| compound | space group | case | experimental value | functional | remark | result |
|---|---|---|---|---|---|---|
| SnHf<sub>2</sub>In<sub>4</sub>O<sub>12</sub> | #1 | - | - | r²SCAN+rVV10 | - | lowest photon energy hν with α ≥ 10 μm⁻¹ 4.211 eV; reflectance at 589 nm 12.98 %; refractive index at a wavelength of 589 nm 2.126; imaginary refractive index (589 nm) 0.000; refractive index at a wavelength of 193 nm 2.350; imaginary refractive index (193 nm) 0.750 |
| Bi3SbO2S4 | Cm | - | - | DFT-r2SCAN | - | ΔH<sub>mix</sub> relative to Bi<sub>2</sub>OS<sub>2</sub> (C2/m) and Sb<sub>2</sub>OS<sub>2</sub> (C2/m) 24.22 meV/atom |
| Ni<sub>2</sub>CoFe<sub>4</sub>Mn | #10 | neutral antisite Co on the Fe sublattice (next to 4 Fe, 4 Mn and 4 Ni), 32-atom cell, μ<sub>i</sub> = μ<sub>i</sub>(pure element) | - | DFT-PBEsol | doubtful | E<sub>f</sub> 0.06 eV |
| NbTi2Te6 | C2/m | - | - | MS-PBEl | doubtful: it includes the strain energy of another functional's geometry | heat of formation -0.62 eV per atom |
| Mn<sub>6</sub>CN<sub>2</sub> | #162 | - | - | SOGGA | - | near-Fermi-level density of states (DOS, window half-width ≈ 0.4 eV) 0.792 states/eV per atom; degree of spin polarisation around E<sub>F</sub> 14.73 %; largest single-site spin moment (m<sub>max</sub>) 2.099 Bohr magnetons |
| Y2ZnO4 | C2/m | Hf substituting for Y (site 2 of 2), 1 in 8 | - | PET-OMat-S (machine-learned potential) | - | substitution energy 0.62 eV |
| InGa3AsSb3 | Pm | P substituting for Sb (site 2 of 3), 1 in 12 | - | DFT (LDA) | doubtful: it includes the strain energy of another functional's geometry | substitution energy -0.61 eV |
| LaPd2ZnHg | F222 | - | - | DFT-HSE06 | - | calculated E<sub>g</sub> 0.00 eV |
| Sr5Ca2 | C2/m | neutral Ca vacancy, 28-atom cell | - | DFT-r2SCAN | - | mean radial shift ⟨Δr⟩ of the defect's first neighbours (negative if inward) 0.013 angstrom; maximum host-atom displacement 0.099 angstrom |
| MoY<sub>6</sub>O<sub>12</sub> | #148 | P-on-O substitution (next to 4 Y), site fraction 1/36 | - | r²SCAN+D3(BJ)-ATM | - | total magnetization of the cell 1 Bohr magnetons; largest single-site spin moment (m<sub>max</sub>) 0.582 Bohr magnetons |
| trirutile-type Bi<sub>2</sub>MgO<sub>6</sub> | - | Ti-on-Mg substitution, site fraction 1/4 | - | r²SCAN+SOC | - | substitution energy -2.77 eV |
| Y<sub>3</sub>GeTe<sub>2</sub> | #12 | P-on-Te substitution (site 1 of 3), site fraction 1/12 | - | DFT-r2SCAN | - | near-Fermi-level density of states (DOS, window half-width ≈ 0.4 eV) 0.290 states/eV per atom |
| Ti2CrZn | P4/mmm | (110) surface, 4.3 Å film | - | vdW-DF2 | - | electron work function 3.64 eV |
| Mg3VO4 | P2/c | neutral Li interstitial, 32-atom cell | - | rSCAN | doubtful | total magnetization of the cell 0.108 Bohr magnetons; largest single-site spin moment (m<sub>max</sub>) 2.692 Bohr magnetons |
| Pt12PdIn3 | P4/mmm | - | - | DFT-r2SCAN | - | a-axis lattice constant 4.007 angstrom; unit cell dimension c 15.87 angstrom |
| AlCoCl<sub>6</sub> | #5 | 2D form, thickness 1 layer | - | HISS | - | electron affinity (EA) 4.85 eV |
| Rh2O3(II)-type Fe<sub>2</sub>O<sub>3</sub> | - | - | Fe2O3 (α, corundum, R-3c): ordered moment 5 μB (for Fe) | DFT (LDA) | - | near-Fermi-level density of states (DOS, window half-width ≈ 0.4 eV) 1.410 states/eV per atom; degree of spin polarisation around E<sub>F</sub> -32.62 %; largest single-site spin moment (m<sub>max</sub>) 3.002 Bohr magnetons |
| Ru3CoRh2Al6 | Cmmm | Pt substituting for Co, 1 in 4 | - | DFT-PBEsol | doubtful: it relaxed to a cell whose proportions differ from the given one's by over 8% | substitution energy -1.29 eV |
| SnCu<sub>2</sub>Au | #38 | - | - | DFT-r2SCAN | - | heat of formation 0.03 eV per atom |
| W<sub>4</sub>Ta<sub>3</sub> | #139 | neutral Ta vacancy defect (8-fold site), cell size N<sub>atoms</sub> = 35 | - | DFT-r2SCAN | - | near-Fermi-level density of states (DOS, window half-width ≈ 0.4 eV) 0.680 states/eV per atom |
| LaIr2GeSi | I4mm | - | - | vdW-DF-cx | - | near-Fermi-level density of states (DOS, window half-width ≈ 0.4 eV) 0.405 states/eV per atom |
| Ga<sub>6</sub>Au<sub>6</sub>Ni<sub>2</sub>Co | #146 | - | - | PET-OMat-S (machine-learned potential) | - | V/N 17.2 A^3/atom |
| Ag<sub>2</sub>Pt<sub>3</sub> | - | film, in (0001) orientation,, ~12 Å thick | - | DFT-PBEsol | - | a-axis lattice constant 2.751 angstrom; mean NN distance 2.751 angstrom; z<sub>max</sub> − z<sub>min</sub> of the atomic positions 9.425 angstrom |
| ZnCdMgTe<sub>3</sub> | #8 | - | - | PET-OMat-S (machine-learned potential) | - | V/N 33.4 A^3/atom |